First-principles data

Calculations on Cu on In's site with added H near the interface of amorphous Al2O3 on bixbyite In2O3(001) (3.7 Å into the bixbyite In2O3 from interface 1) with HSE06 (remark: one site in one model; shallow levels aren't counted) yield a most stable charge state for EF at the bixbyite In2O3 VBM of 1 e and an energetically favoured charge state with the Fermi level at the CB edge of bixbyite-phase In2O3 of 0.00 e.